First-principles data

Q: What does r²SCAN give for orthorhombic IrFe$_3$ [Immm, orthorhombic]?
A: The elastic constant (C11) is 322 GPa, the elastic constant (C12) is 168 GPa, the elastic constant (C13) is 154 GPa, the elastic constant (C22) is 368 GPa, the elastic constant (C23) is 114 GPa and the elastic constant (C33) is 354 GPa.

Q: What does r²SCAN give for orthorhombic In$_2$Au$_2$Mg [Pmmn, orthorhombic]?
A: The unscreened plasma energy of free electrons is 6.87 eV, the least unscreened plasma energy over polarisations is 5.34 eV, the lowest plasmon is 10.46 eV, the plasmonic quality −ε1/ε2 at 633 nm is 0.60, the sunlight absorbed by an opaque piece is 28 % and the daylight through a 10 nm film is 23 %.